Relaxed structures from a DFT study of these cases:
- an O vacancy with added 2 H near the interface of amorphous HfO2 on amorphous SiO2
- an O vacancy near the interface of amorphous HfO2 on amorphous SiO2

They can include metastable forms and reference structures, such as a clean host or a free molecule. Learned potentials proposed many of the starting structures, and made any amorphous part.

A periodic cell (H2Hf40O149Si35, charge +4), relaxed in r2SCAN:
226
Lattice="11 0 0 0 11 0 0 0 24.3671" pbc="T T T"
O 5.293 10.196 0.014
Si 8.038 2.437 0.235
O 7.126 3.829 0.222
Hf 3.316 10.761 0.245
O 0.818 8.702 0.377
O 1.298 3.287 0.532
O 7.059 1.316 0.949
Hf 4.429 7.624 0.909
O 9.364 2.893 1.094
Hf 10.779 4.69 1.087
O 8.919 5.869 1.163
O 6.358 8.009 1.225
Hf 10.842 10.294 1.197
O 1.634 0.269 1.328
O 9.12 8.748 1.328
Hf 7.333 10.086 1.453
O 9.139 0.202 1.921
O 4.018 0.865 1.878
O 3.381 9.215 1.938
Hf 2.309 2.161 2.049
O 0.705 5.981 2.301
O 4.245 3.339 2.456
O 3.562 6.682 2.502
Hf 5.734 1.935 2.622
Hf 7.925 4.96 2.656
O 0.285 9.083 2.888
O 5.904 10.774 2.865
O 0.309 1.717 2.977
O 7.468 3.011 3.01
Hf 9.325 1.929 3.076
O 9.819 4.262 3.167
Hf 1.784 7.675 3.203
O 7.683 9.159 3.264
O 1.768 3.683 3.378
Hf 9.451 8.242 3.352
Hf 3.75 10.473 3.494
O 6.058 5.294 3.575
Hf 3.972 4.997 3.654
O 2.69 1.122 3.996
O 8.309 6.497 3.98
O 8.285 0.61 4.324
Hf 0.369 5.096 4.324
O 10.971 7.155 4.467
O 2.76 8.817 4.545
O 5.499 1.657 4.57
O 2.231 6.038 4.633
Hf 6.767 10.13 4.763
Hf 1.152 2.105 4.904
O 4.779 10.159 5.146
O 9.959 2.422 5.188
O 9.398 9.077 5.242
Hf 6.699 6.263 5.341
O 3.841 3.861 5.36
O 6.249 8.204 5.378
O 0.309 0.267 5.46
O 4.611 6.274 5.522
O 1.221 3.947 5.822
Hf 9.265 0.393 6.056
O 10.124 5.394 6.07
Hf 4.27 8.35 6.116
Hf 4.424 2.076 6.155
Hf 10.02 7.458 6.31
O 7.562 4.766 6.52
O 2.372 1.603 6.62
Hf 2.772 5.205 6.581
O 7.404 10.653 6.617
Hf 9.245 3.604 6.727
Hf 1.12 10.194 6.899
O 8.146 7.185 7.008
O 3.003 9.725 7.119
O 0.667 8.183 7.225
O 8.488 1.813 7.312
O 4.913 0.498 7.387
O 5.783 2.822 7.453
O 3.239 7.027 7.508
O 10.165 10.336 7.617
O 0.004 3.057 8.021
O 3.317 3.768 8.019
O 1.191 5.574 8.034
O 5.199 8.752 7.96
Hf 6.751 0.923 8.14
O 5.642 5.746 8.295
Hf 1.849 2.263 8.485
Hf 7.739 5.896 8.468
O 1.351 0.196 8.685
O 8.799 4.129 8.727
Hf 3.854 10.462 8.838
Hf 1.717 7.358 8.926
Hf 5.148 3.882 9.091
Hf 10.836 4.67 9.306
Hf 4.819 7.402 9.328
O 8.266 10.791 9.343
O 3.538 1.5 9.444
O 9.6 6.41 9.391
O 3.139 8.649 9.604
Hf 10.316 10.498 9.59
O 5.756 10.773 9.648
O 6.498 2.341 9.787
O 7.113 7.567 9.832
O 0.298 8.684 9.843
O 3.385 6.101 10.019
O 1.381 3.487 10.292
O 6.791 4.902 10.325
O 10.588 1.129 10.626
O 0.89 6.111 10.583
Hf 7.121 9.704 10.557
Hf 7.951 3.399 10.673
H 7.184 7.056 10.665
O 4.079 3.678 10.923
O 9.893 3.937 11.067
Hf 10.321 7.391 11.094
O 5.256 8.486 11.153
O 9.274 9.285 11.216
O 3.693 10.636 11.254
Hf 4.047 1.671 11.41
Hf 2.569 5.007 11.432
Hf 0.166 2.559 11.814
Si 4.224 9.356 12.066
H 9.19 9.753 12.062
O 7.385 10.779 12.152
O 2.252 1.871 12.288
O 8.701 6.703 12.252
O 7.98 2.379 12.391
O 5.506 1.583 12.685
O 0.385 7.589 12.746
Si 7.05 1.164 12.944
O 3.014 8.603 12.894
O 0.878 4.241 13.031
O 3.393 5.813 13.03
O 5.149 9.83 13.343
O 0.153 1.585 13.585
Si 1.72 1.333 13.769
Si 8.794 6.473 13.81
O 2.14 10.802 13.953
O 9.494 4.824 14.214
O 5.265 7.357 14.248
Si 2.477 9.293 14.248
Si 4.284 6.018 14.346
Si 0.288 7.479 14.338
O 7.33 0.885 14.516
Si 0.235 4.596 14.473
O 5.071 4.615 14.589
O 9.673 7.559 14.63
Si 5.379 8.908 14.642
O 7.522 6.026 14.701
O 2.573 2.195 14.808
O 0.747 6.049 14.917
O 1.249 8.598 14.995
O 3.792 9.269 15.42
O 6.695 9.443 15.392
Si 8.216 4.757 15.463
O 0.3 3.604 15.715
O 3.475 6.311 15.734
O 7.112 3.652 15.819
Si 7.464 10.896 15.764
Si 5.479 3.855 15.969
O 4.745 2.432 16.193
Si 3.203 1.966 16.28
O 9 10.85 16.286
O 2.981 0.404 16.651
O 9.159 5.094 16.681
O 0.135 1.29 16.895
Si 3.422 9.923 17.017
O 6.662 0.419 17.058
Si 0.668 2.818 17.099
O 5.024 4.799 17.214
Si 4.177 6.192 17.202
O 2.283 2.837 17.279
O 5.251 7.408 17.381
Si 9.807 0.577 17.514
O 2.42 8.926 17.738
O 4.715 9.956 17.878
O 7.521 6.509 18.078
Si 8.847 5.645 18.178
O 9.003 1.778 18.301
Si 6.174 10.461 18.254
O 0 3.435 18.433
O 3.078 6.415 18.357
O 7.03 9.089 18.422
Si 6.429 7.579 18.508
O 10.075 6.578 18.572
O 10.164 10.483 18.639
Si 2.584 7.846 18.981
O 8.609 4.331 19.07
Si 9.589 3.046 19.156
O 6.032 0.289 19.591
O 1.143 7.729 19.602
Si 10.655 7.257 19.907
O 5.918 7.215 19.995
O 3.607 8.362 20.137
Si 9.84 10.176 20.203
O 9.821 8.569 20.362
O 8.402 10.762 20.65
Si 7.017 0.573 20.818
O 9.72 2.769 20.757
O 7.22 2.162 20.869
Si 4.737 7.602 21.042
O 10.618 6.122 21.063
O 10.986 10.893 21.104
Si 8.403 2.87 21.705
O 4.042 6.291 21.681
O 6.241 0.105 22.146
O 7.94 4.358 22.118
O 5.413 8.583 22.168
Si 0.528 0.366 22.545
O 1.099 1.899 22.532
O 1.219 7.529 22.458
Si 10.868 6.583 22.595
O 5.312 4.242 22.72
O 2.716 4.122 22.765
Si 3.979 5.169 22.867
O 1.836 10.323 22.893
Si 6.111 9.776 23.018
O 8.536 2.055 23.113
O 9.618 7.464 23.066
Si 6.777 4.7 23.202
Si 1.706 8.697 23.424
Si 2.067 2.816 23.471
O 6.828 6.253 23.524
O 10.523 0.074 23.748
O 0.05 5.377 23.655
O 7.538 9.399 23.714
O 3.27 8.649 23.854
O 3.149 1.786 24.124
O 4.016 5.967 24.272
Hf 8.17 7.466 24.329

A periodic cell (H2Hf40O149Si35, charge +4), relaxed in r2SCAN:
226
Lattice="11 0 0 0 11 0 0 0 24.3671" pbc="T T T"
O 5.292 10.194 0.015
Si 8.031 2.439 0.236
O 7.122 3.835 0.218
Hf 3.316 10.768 0.241
O 0.807 8.713 0.38
O 1.296 3.287 0.534
O 7.047 1.322 0.949
Hf 4.423 7.632 0.91
O 9.355 2.894 1.098
Hf 10.777 4.69 1.088
O 8.92 5.866 1.157
O 6.354 8.009 1.227
Hf 10.837 10.306 1.21
O 1.634 0.272 1.319
O 9.114 8.749 1.333
Hf 7.323 10.085 1.457
O 9.12 0.2 1.924
O 4.012 0.872 1.878
O 3.38 9.222 1.935
Hf 2.296 2.157 2.054
O 0.702 5.979 2.305
O 4.229 3.346 2.468
O 3.554 6.686 2.5
Hf 5.721 1.942 2.627
Hf 7.925 4.957 2.649
O 0.282 9.086 2.894
O 5.894 10.781 2.871
O 0.29 1.675 2.978
O 7.457 3.012 3.012
Hf 9.313 1.923 3.083
O 9.811 4.261 3.169
Hf 1.773 7.67 3.207
O 7.673 9.165 3.27
O 1.718 3.66 3.381
Hf 9.442 8.248 3.357
Hf 3.745 10.475 3.495
O 6.059 5.301 3.568
Hf 3.987 5.016 3.66
O 2.671 1.113 3.987
O 8.304 6.501 3.968
O 8.283 0.608 4.34
Hf 0.362 5.089 4.331
O 10.964 7.155 4.471
O 2.772 8.803 4.541
O 5.489 1.666 4.577
O 2.225 6.032 4.634
Hf 6.752 10.142 4.769
Hf 1.14 2.093 4.908
O 9.96 2.421 5.184
O 9.393 9.082 5.243
O 4.764 10.175 5.158
Hf 6.704 6.277 5.335
O 3.839 3.865 5.357
O 6.233 8.214 5.37
O 0.303 0.263 5.511
O 4.609 6.282 5.505
O 1.219 3.938 5.827
Hf 9.254 0.366 6.075
O 10.127 5.399 6.085
Hf 4.256 8.358 6.11
Hf 4.423 2.088 6.17
Hf 10.023 7.465 6.316
O 7.574 4.761 6.504
O 2.379 1.606 6.613
Hf 2.769 5.205 6.579
O 7.383 10.656 6.627
Hf 9.261 3.592 6.726
O 8.128 7.188 6.971
Hf 1.097 10.189 6.958
O 2.989 9.722 7.144
O 0.682 8.158 7.228
O 8.489 1.81 7.31
O 4.912 0.507 7.402
O 5.787 2.834 7.472
O 3.263 7.022 7.518
O 10.119 10.258 7.636
O 10.99 3.065 8.022
O 3.324 3.76 8.011
O 1.207 5.562 8.034
O 5.206 8.771 7.961
Hf 6.745 0.947 8.153
O 5.644 5.732 8.248
Hf 7.74 5.881 8.419
Hf 1.835 2.263 8.467
O 1.282 0.24 8.697
O 8.786 4.123 8.733
Hf 1.723 7.349 8.943
Hf 3.89 10.438 8.85
Hf 5.13 3.902 9.094
Hf 10.833 4.687 9.309
O 9.605 6.424 9.345
Hf 4.817 7.378 9.293
O 8.217 10.85 9.321
O 3.519 1.478 9.437
O 3.165 8.625 9.618
Hf 10.257 10.45 9.625
O 5.775 10.78 9.685
O 6.486 2.365 9.821
O 7.088 7.548 9.751
O 0.382 8.705 9.843
O 3.412 6.061 10.01
O 1.377 3.469 10.282
O 6.781 4.943 10.311
Hf 7.187 9.617 10.474
O 0.889 6.112 10.574
H 7.175 7.037 10.584
O 10.479 1.082 10.7
Hf 7.937 3.449 10.676
O 4.071 3.659 10.935
O 9.156 9.19 10.966
O 9.893 3.922 11.06
Hf 10.269 7.47 11.057
O 5.298 8.466 11.123
O 3.705 10.612 11.245
Hf 4.04 1.652 11.377
Hf 2.551 5.002 11.431
Hf 0.168 2.538 11.79
Si 4.264 9.332 12.037
O 8.698 6.66 12.228
O 7.574 10.871 12.194
O 2.25 1.842 12.261
H 8.517 10.697 12.354
O 7.936 2.498 12.462
O 5.509 1.496 12.667
O 0.372 7.646 12.701
O 3.066 8.592 12.887
Si 7.047 1.282 13.018
O 0.889 4.221 13.014
O 3.398 5.812 13.021
O 5.24 9.8 13.289
O 0.158 1.583 13.579
Si 1.724 1.322 13.75
Si 8.799 6.458 13.786
O 2.153 10.793 13.928
O 9.504 4.811 14.208
O 5.283 7.35 14.247
Si 2.491 9.285 14.222
Si 4.291 6.015 14.335
Si 0.287 7.492 14.286
Si 0.245 4.596 14.45
O 7.342 0.909 14.552
O 5.078 4.61 14.579
O 9.676 7.55 14.602
Si 5.404 8.904 14.621
O 7.533 6.019 14.691
O 2.586 2.187 14.782
O 0.758 6.058 14.853
O 1.266 8.588 14.967
O 3.82 9.281 15.386
O 6.706 9.458 15.39
Si 8.229 4.755 15.456
O 0.323 3.622 15.708
O 3.484 6.309 15.724
O 7.121 3.65 15.81
Si 7.474 10.895 15.794
Si 5.487 3.855 15.961
O 4.756 2.426 16.172
Si 3.212 1.962 16.258
O 9.015 10.852 16.29
O 2.986 0.401 16.628
O 9.168 5.094 16.677
O 0.145 1.3 16.884
Si 3.434 9.92 16.991
O 6.679 0.422 17.085
Si 0.682 2.828 17.089
O 5.028 4.794 17.206
Si 4.181 6.188 17.194
O 2.298 2.837 17.259
O 5.254 7.402 17.383
Si 9.826 0.585 17.517
O 2.436 8.915 17.707
O 4.723 9.959 17.856
O 7.526 6.506 18.073
Si 8.857 5.649 18.173
O 9.019 1.785 18.299
O 3.076 6.408 18.346
Si 6.173 10.455 18.27
O 0.017 3.438 18.429
O 7.028 9.083 18.429
Si 6.431 7.57 18.512
O 10.081 6.586 18.567
O 10.182 10.491 18.641
Si 2.591 7.845 18.963
O 8.624 4.336 19.067
Si 9.605 3.053 19.156
O 6.015 0.275 19.609
O 1.15 7.741 19.587
Si 10.665 7.263 19.902
O 5.923 7.204 19.998
O 3.618 8.362 20.114
Si 9.844 10.181 20.203
O 9.829 8.574 20.358
O 8.398 10.76 20.634
Si 7.017 0.573 20.821
O 9.724 2.775 20.757
O 7.226 2.161 20.859
Si 4.737 7.604 21.036
O 10.63 6.127 21.058
O 10.977 10.903 21.113
Si 8.403 2.873 21.702
O 4.034 6.3 21.679
O 7.935 4.361 22.111
O 6.252 0.114 22.158
O 5.41 8.594 22.157
O 1.093 1.907 22.534
O 1.215 7.538 22.459
Si 0.522 0.374 22.554
Si 10.869 6.586 22.594
O 5.309 4.251 22.714
O 2.712 4.128 22.766
Si 3.976 5.176 22.866
O 1.829 10.331 22.896
Si 6.112 9.777 23.019
O 8.53 2.061 23.112
O 9.614 7.461 23.06
Si 6.775 4.706 23.198
Si 1.699 8.705 23.43
Si 2.067 2.82 23.471
O 6.827 6.259 23.519
O 0.052 5.381 23.656
O 7.537 9.396 23.713
O 10.517 0.085 23.758
O 3.264 8.656 23.854
O 3.152 1.788 24.114
O 4.015 5.974 24.27
Hf 8.171 7.467 24.33

A periodic cell (H2Hf40O149Si35, charge +3, net moment 1 μB), relaxed in r2SCAN:
226
Lattice="11 0 0 0 11 0 0 0 24.3671" pbc="T T T"
O 5.329 10.218 0.003
Si 8.052 2.414 0.242
O 7.166 3.836 0.238
Hf 3.353 10.764 0.252
O 0.834 8.73 0.375
O 1.374 3.259 0.536
O 7.049 1.311 0.937
Hf 4.462 7.617 0.923
Hf 10.807 4.657 1.041
O 9.398 2.848 1.067
O 8.971 5.839 1.078
O 6.391 8.014 1.219
Hf 10.863 10.327 1.223
O 1.669 0.286 1.329
O 9.144 8.756 1.329
Hf 7.345 10.089 1.463
O 9.133 0.207 1.921
O 4.009 0.881 1.913
O 3.434 9.222 1.926
Hf 2.3 2.16 2.112
O 0.737 5.951 2.235
O 4.232 3.349 2.53
O 3.607 6.668 2.511
Hf 5.731 1.942 2.629
Hf 7.945 4.946 2.568
O 0.327 9.104 2.874
O 5.915 10.775 2.869
O 0.306 1.634 2.991
O 7.479 3.003 2.977
Hf 9.329 1.929 3.102
O 9.825 4.23 3.079
Hf 1.804 7.66 3.188
O 7.715 9.192 3.276
O 1.677 3.619 3.406
Hf 9.489 8.275 3.373
O 6.118 5.284 3.544
Hf 3.763 10.463 3.51
Hf 4.053 5.038 3.748
O 8.345 6.519 3.84
O 2.743 1.139 4.133
Hf 0.341 5.09 4.236
O 8.3 0.617 4.345
O 0.056 7.171 4.411
O 2.787 8.807 4.501
O 5.512 1.653 4.566
O 2.256 6.01 4.613
Hf 6.792 10.146 4.786
Hf 1.077 2.11 4.954
O 4.797 10.151 5.146
O 9.923 2.47 5.233
Hf 6.801 6.3 5.287
O 9.433 9.014 5.27
O 0.234 0.263 5.408
O 3.738 3.829 5.414
O 6.296 8.225 5.377
O 4.727 6.252 5.482
O 1.081 3.973 5.826
O 9.988 5.393 5.768
Hf 9.235 0.546 6.119
Hf 4.267 1.957 6.05
Hf 4.286 8.303 6.112
Hf 10.097 7.39 6.288
O 7.494 4.888 6.604
Hf 2.575 5.167 6.595
O 2.195 1.58 6.707
O 7.397 10.72 6.654
Hf 9.211 3.772 6.85
Hf 1.136 10.245 6.857
O 8.232 7.247 6.996
O 3.007 9.701 7.037
O 0.644 8.282 7.235
O 8.371 1.945 7.315
O 4.86 0.484 7.357
O 5.591 2.795 7.383
O 3.172 6.974 7.426
O 10.235 10.574 7.673
O 5.157 8.673 7.91
O 0.994 5.7 7.966
Hf 6.68 1.011 8.13
O 10.898 3.077 8.097
O 3.038 3.788 8.066
Hf 7.764 6.094 8.538
O 1.571 0.047 8.714
Hf 1.651 2.173 8.681
O 5.71 5.588 8.712
Hf 3.778 10.486 8.794
O 8.524 4.121 8.936
Hf 1.724 7.394 8.925
Hf 4.847 3.786 8.974
Hf 10.688 4.754 9.322
O 3.563 1.609 9.434
Hf 4.888 7.427 9.407
O 8.3 10.93 9.406
O 9.48 6.453 9.622
O 7.038 7.719 9.624
O 3.171 8.672 9.59
Hf 10.341 10.552 9.627
O 5.75 10.773 9.595
O 6.285 2.494 9.846
O 0.297 8.713 9.843
O 3.326 6.161 9.994
O 0.028 1.254 10.344
O 1.347 3.587 10.329
Hf 7.126 9.615 10.405
O 0.856 6.177 10.568
Hf 7.884 3.394 10.779
O 4.044 3.754 10.953
O 9.839 3.915 11.117
Hf 10.336 7.481 11.171
O 5.259 8.529 11.185
O 9.358 9.367 11.214
O 7.023 5.042 11.293
O 3.727 10.716 11.258
Hf 4.2 1.739 11.371
Hf 2.53 5.069 11.415
H 7.458 5.808 11.716
Hf 0.162 2.597 11.804
H 8.934 9.815 11.984
Si 4.244 9.432 12.066
O 8.321 1.985 12.18
O 7.385 10.494 12.191
O 2.374 1.921 12.276
O 8.706 6.885 12.419
O 5.751 1.596 12.57
Si 7.226 0.971 12.846
O 0.428 7.548 12.827
O 3.036 8.646 12.877
O 3.366 5.856 13.036
O 0.85 4.242 13.052
O 5.125 9.908 13.377
O 0.222 1.539 13.513
Si 1.802 1.353 13.708
Si 8.833 6.603 13.96
O 2.207 10.829 13.977
O 5.292 7.386 14.202
O 9.499 4.893 14.264
Si 4.3 6.054 14.313
Si 2.538 9.318 14.252
O 7.478 0.826 14.448
Si 0.37 7.476 14.418
Si 0.238 4.604 14.5
O 5.097 4.653 14.556
Si 5.421 8.93 14.616
O 2.578 2.223 14.807
O 9.776 7.615 14.791
O 7.572 6.135 14.856
O 0.797 6.027 14.987
O 1.346 8.601 15.035
O 3.851 9.277 15.435
O 6.764 9.417 15.353
Si 8.243 4.793 15.506
O 0.283 3.577 15.717
O 3.523 6.352 15.721
Si 7.539 10.866 15.723
O 7.132 3.673 15.778
Si 5.5 3.884 15.928
O 4.767 2.462 16.161
Si 3.228 1.987 16.263
O 9.051 10.82 16.311
O 3.041 0.426 16.655
O 9.188 5.037 16.743
O 0.177 1.277 16.914
O 6.69 0.408 16.982
Si 3.475 9.941 17.014
Si 0.692 2.812 17.101
O 5.059 4.819 17.187
Si 4.224 6.219 17.183
O 2.307 2.853 17.27
O 5.309 7.421 17.372
Si 9.849 0.566 17.53
O 2.466 8.959 17.747
O 4.763 9.962 17.888
O 7.559 6.498 18.111
Si 8.883 5.632 18.221
Si 6.233 10.473 18.211
O 9.038 1.772 18.311
O 3.127 6.442 18.343
O 0.034 3.422 18.447
O 7.089 9.1 18.392
Si 6.477 7.594 18.506
O 10.109 6.583 18.576
O 10.211 10.481 18.66
Si 2.626 7.867 18.977
O 8.656 4.328 19.13
Si 9.629 3.032 19.178
O 6.117 0.325 19.534
O 1.18 7.744 19.584
Si 10.698 7.265 19.905
O 5.957 7.253 19.993
O 3.637 8.369 20.147
Si 9.882 10.178 20.222
O 9.859 8.57 20.372
O 8.444 10.767 20.662
Si 7.057 0.58 20.8
O 9.76 2.739 20.776
O 7.254 2.171 20.861
O 10.675 6.122 21.049
Si 4.771 7.608 21.047
O 0.028 10.892 21.12
Si 8.435 2.859 21.715
O 4.091 6.28 21.666
O 6.251 0.092 22.101
O 7.999 4.353 22.136
O 5.438 8.58 22.18
O 1.145 1.904 22.532
O 1.262 7.532 22.462
Si 0.571 0.372 22.56
Si 10.92 6.574 22.586
O 5.372 4.245 22.716
O 2.777 4.109 22.764
Si 4.032 5.165 22.863
O 1.874 10.326 22.899
Si 6.142 9.784 23.012
O 8.525 2.028 23.111
O 9.668 7.453 23.055
Si 6.831 4.709 23.212
Si 1.737 8.703 23.436
Si 2.144 2.794 23.471
O 6.874 6.263 23.52
O 0.11 5.344 23.61
O 7.571 9.409 23.697
O 10.56 0.097 23.759
O 3.299 8.643 23.863
O 3.237 1.748 24.058
O 4.064 5.967 24.262
Hf 8.224 7.483 24.323

A periodic cell (H2Hf40O149Si35, charge +4), relaxed in r2SCAN:
226
Lattice="11 0 0 0 11 0 0 0 24.3671" pbc="T T T"
O 5.297 10.2 0.003
Si 8.059 2.392 0.236
O 7.135 3.783 0.232
Hf 3.319 10.72 0.262
O 0.852 8.664 0.408
O 1.315 3.267 0.533
O 7.072 1.263 0.924
Hf 4.44 7.582 0.909
O 9.387 2.845 1.087
Hf 10.771 4.661 1.069
O 8.918 5.803 1.114
O 6.365 8.004 1.227
Hf 10.844 10.257 1.207
O 9.127 8.709 1.341
O 1.63 0.242 1.361
Hf 7.339 10.056 1.458
O 9.156 0.179 1.94
O 4.004 0.827 1.896
O 3.4 9.188 1.931
Hf 2.312 2.145 2.052
O 0.662 5.978 2.292
O 4.24 3.291 2.421
O 3.529 6.643 2.475
Hf 5.742 1.893 2.577
Hf 7.905 4.912 2.609
O 0.281 9.07 2.911
O 5.909 10.735 2.861
O 0.33 1.724 3.008
O 7.472 2.959 2.963
Hf 9.331 1.909 3.097
O 9.814 4.218 3.143
Hf 1.782 7.657 3.186
O 7.7 9.164 3.279
O 1.809 3.7 3.351
O 6.005 5.309 3.429
Hf 9.446 8.227 3.38
Hf 3.756 10.444 3.502
Hf 3.924 4.937 3.611
O 8.304 6.489 3.873
O 2.751 1.137 4.084
Hf 0.334 5.08 4.289
O 8.31 0.586 4.356
O 5.545 1.624 4.521
O 10.975 7.142 4.495
O 2.783 8.79 4.517
O 2.212 6.027 4.601
Hf 6.786 10.116 4.789
Hf 1.127 2.097 4.927
O 9.933 2.428 5.226
Hf 6.67 6.207 5.217
O 4.788 10.165 5.156
O 9.337 8.99 5.317
O 0.272 0.253 5.446
O 3.809 3.821 5.35
O 6.262 8.194 5.386
O 4.611 6.23 5.515
O 1.19 3.948 5.791
O 7.435 4.482 5.91
Hf 4.348 1.964 6.019
O 10.096 5.351 6.011
Hf 9.252 0.481 6.118
Hf 4.285 8.326 6.122
Hf 10.023 7.394 6.323
Hf 2.716 5.218 6.517
Hf 9.036 3.695 6.645
O 2.298 1.583 6.652
O 7.399 10.692 6.658
Hf 1.122 10.221 6.904
O 8.121 6.905 6.986
O 2.991 9.698 7.083
O 0.611 8.239 7.249
O 4.871 0.483 7.366
O 8.433 1.88 7.359
O 5.653 2.785 7.367
O 3.228 7.004 7.479
O 10.215 10.501 7.693
O 5.17 8.739 7.941
O 3.151 3.814 8
O 1.106 5.664 7.975
Hf 6.699 0.972 8.132
O 0.004 3.069 8.09
Hf 1.782 2.242 8.542
O 1.545 0.145 8.721
O 8.701 4.292 8.676
O 5.754 5.617 8.654
Hf 7.764 6.211 8.787
Hf 3.795 10.511 8.813
Hf 1.743 7.393 8.924
Hf 4.921 3.785 8.965
Hf 10.841 4.717 9.267
O 3.631 1.649 9.434
Hf 4.872 7.476 9.406
O 8.279 10.927 9.423
O 9.656 6.523 9.488
O 3.167 8.689 9.606
O 6.451 2.545 9.746
O 7.066 7.822 9.716
Hf 10.317 10.543 9.658
O 5.738 10.838 9.652
O 0.354 8.746 9.887
O 3.374 6.171 10.004
O 1.42 3.572 10.306
O 10.825 1.194 10.539
Hf 7.109 9.713 10.523
O 0.916 6.162 10.581
Hf 8.024 3.382 10.656
O 4.115 3.763 10.948
O 7.269 5.175 10.919
O 9.93 3.935 11.013
Hf 10.408 7.482 11.171
O 5.234 8.566 11.197
O 9.322 9.336 11.233
O 3.67 10.725 11.26
Hf 4.119 1.743 11.411
Hf 2.593 5.081 11.43
H 7.665 5.808 11.568
Hf 0.232 2.618 11.818
H 9.051 9.807 12.047
Si 4.204 9.451 12.082
O 7.429 10.66 12.241
O 2.323 1.944 12.314
O 8.163 2.229 12.262
O 8.771 6.791 12.363
O 5.648 1.625 12.606
O 0.459 7.588 12.831
Si 7.155 1.109 12.914
O 3.012 8.668 12.909
O 3.419 5.884 13.034
O 0.876 4.291 13.054
O 5.111 9.938 13.37
O 0.197 1.618 13.566
Si 1.764 1.381 13.775
Si 8.856 6.556 13.921
O 2.16 10.85 13.991
O 5.303 7.429 14.227
O 9.522 4.88 14.262
Si 4.324 6.087 14.336
Si 2.512 9.344 14.283
Si 0.363 7.5 14.425
O 7.403 0.951 14.509
Si 0.262 4.624 14.513
O 5.113 4.68 14.578
Si 5.407 8.98 14.63
O 9.755 7.617 14.738
O 2.593 2.24 14.834
O 7.573 6.106 14.793
O 0.796 6.059 14.995
O 1.315 8.632 15.063
O 3.831 9.311 15.444
O 6.741 9.499 15.357
Si 8.245 4.793 15.504
O 0.319 3.607 15.734
O 3.523 6.375 15.728
O 7.134 3.686 15.808
Si 7.514 10.943 15.752
Si 5.503 3.903 15.954
O 4.776 2.476 16.179
Si 3.237 2.007 16.298
O 9.044 10.884 16.287
O 3.034 0.447 16.681
O 9.194 5.071 16.729
O 0.185 1.304 16.925
O 6.698 0.445 17.046
Si 3.462 9.96 17.04
Si 0.704 2.838 17.123
O 5.047 4.835 17.205
Si 4.216 6.237 17.198
O 2.319 2.876 17.3
O 5.304 7.434 17.384
Si 9.848 0.595 17.527
O 2.453 8.977 17.77
O 4.767 9.966 17.884
O 7.565 6.521 18.103
Si 8.886 5.651 18.214
Si 6.225 10.481 18.246
O 9.042 1.796 18.314
O 3.11 6.457 18.348
O 7.082 9.109 18.419
O 0.036 3.452 18.459
Si 6.474 7.601 18.517
O 10.122 6.586 18.57
O 10.19 10.488 18.644
Si 2.614 7.876 18.994
O 8.649 4.346 19.119
Si 9.627 3.057 19.181
O 6.079 0.313 19.579
O 1.174 7.748 19.616
Si 10.688 7.264 19.911
O 5.951 7.236 19.999
O 3.635 8.368 20.16
Si 9.866 10.173 20.207
O 9.837 8.567 20.361
O 8.434 10.769 20.657
Si 7.048 0.577 20.822
O 9.758 2.761 20.777
O 7.25 2.166 20.879
O 10.638 6.117 21.054
Si 4.764 7.592 21.051
O 0.019 10.873 21.11
Si 8.437 2.86 21.72
O 4.077 6.266 21.671
O 6.261 0.088 22.134
O 7.978 4.346 22.149
O 5.435 8.562 22.186
O 1.116 1.868 22.544
O 1.226 7.507 22.467
Si 0.546 0.336 22.558
Si 10.876 6.558 22.593
O 5.339 4.21 22.712
O 2.743 4.084 22.757
Si 4.004 5.137 22.855
O 1.85 10.291 22.917
Si 6.127 9.769 23.021
O 8.56 2.024 23.113
O 9.626 7.436 23.068
Si 6.795 4.67 23.218
Si 1.723 8.661 23.442
Si 2.088 2.788 23.477
O 6.825 6.223 23.549
O 0.064 5.341 23.636
O 7.551 9.383 23.719
O 10.534 0.031 23.752
O 3.29 8.608 23.856
O 3.157 1.753 24.143
O 4.032 5.93 24.261
Hf 8.178 7.441 24.333
